{"formula": "MgRh4Zn3", "sg": "R-3m", "xc": "DFT-r2SCAN", "elastic stiffness C11 [GPa]": 294, "elastic stiffness C12 [GPa]": 124, "elastic stiffness C13 [GPa]": 106, "elastic stiffness C33 [GPa]": 316, "elastic stiffness C44 [GPa]": 67.4, "elastic stiffness C14 [GPa]": -22.8}
{"formula": "ZnCu2Ca2", "sg": "C2/c", "xc": "DFT-r2SCAN", "elastic stiffness C46 [GPa]": -0.5}